Simulation summary

a normal Si-Si bond with an extra F atom near the interface of SiO₂ on the (001) face of Si₀.₅Ge₀.₅ strained to Si (1.6 Å from interface 1 on the Si₀.₅Ge₀.₅ side) was studied in DFT (r2SCAN) (remark: one site in one model; one charge is only metastable; the passivant doesn't stay bonded at the defect; its depth differs with its charge; the same calculation in HSE06 missed its lab check), where its 0/-1 trap level above the Si₀.₅Ge₀.₅ valence band edge equals -0.03 eV.